(10-10)-oriented CuAgF₆ surface (space group R-3), 6.1 Å slab by HISS => largest spin moment on one atom 1.235 μB
WAlO4 (space group C2/m), Re substituting for Al, 1 in 8 by DD-RSH-CAM => largest spin moment on one atom 1.765 μB